First-principles data

Crystal  Symmetry  System  Functional  Remark  Result
interstitial Mo in borosilicate glass at 4 B : 15 Si  -  q = +3, midgap Fermi level, mean over the most stable site in each supercell  DD-PBE0 on r2SCAN geometries  not checked against measurements; the glass is a bond-switching model  insertion energy relative to an isolated Mo atom 1.85 eV
divanadium nitride (V2N)  P-31m, no. 162  Ru_i defect  PBEsol on r2SCAN geometries  not checked against measurements  impurity formation energy of Ru with μ_Ru = E_bulk(Ru) 4.96 eV
amorphous Si3N4 with one added Y atom  -  defect charge 0, energetically preferred site of each cell, arithmetic mean over cells  r2SCAN meta-GGA  not checked against measurements; a learned potential made the glass; the guest binds to a flaw of the glass in some cells; an electronic state is unsure; charge or spin leaves the guest in some cells  E_sol vs. bulk Y -1.21 eV; insertion energy relative to an isolated Y atom -5.32 eV
titanium disilicide (TiSi2)  Fddd, no. 70  B_i defect, ground-state configuration, B adjacent to 4 Si and 2 Ti, for B2H6 reacting to give dissolved B and free H2  r2SCAN meta-GGA  not checked against measurements  E_sol (no ZPE) 0.75 eV; dissolution energy including zero-point vibrational energy 0.41 eV